| crystal | symmetry | theory | remark | mixing enthalpy (reference states: Mg and Al, both in space group P63/mmc) [meV per atom] |
|---|---|---|---|---|
| Mg<sub>3</sub>Al<sub>5</sub> | Amm2, no. 38 | r²SCAN | doubtful: it includes the strain energy of another functional's geometry | 9.094 |